Calculated properties

Zn3(VO)2(PO4)4 (Fmm2) was studied in r²SCAN, where its energy above hull (E_hull) equals 48 meV atom⁻¹, its crystal binding energy relative to isolated atoms equals 5.15 eV atom⁻¹ and its ρ equals 3.39 g/cm^3.